{"compound": "rhombohedral MgBr2 (magnesium bromide)", "space_group": "#166", "method": "r2SCAN+rVV10", "m_e* [m0]": 0.30}
{"compound": "monoclinic Cs4MoF7 (cesium molybdenum fluoride)", "space_group": "#12", "method": "r2SCAN+U", "m_e* [m0]": 1.10}
{"compound": "C26H8F2N4S4", "space_group": "P-1", "method": "r2SCAN+rVV10", "m_e* [m0]": 1.60}
{"compound": "tetragonal Cu2InAlTe4 (copper indium aluminum telluride)", "space_group": "#82", "method": "r2SCAN+rVV10", "m_e* [m0]": 0.19}
{"compound": "monoclinic Tl2YBiS4 (thallium yttrium bismuth sulfide)", "space_group": "#10", "method": "r2SCAN+rVV10", "m_e* [m0]": 0.26}
{"compound": "triclinic AuRuP2O8", "space_group": "#2", "method": "r2SCAN", "m_e* [m0]": 2.50}
{"compound": "NaBaAsO4", "space_group": "P3m1", "method": "r2SCAN", "m_e* [m0]": 0.46}
{"compound": "tetragonal Rb4SiSe4", "space_group": "#137", "method": "r2SCAN+rVV10", "m_e* [m0]": 0.35}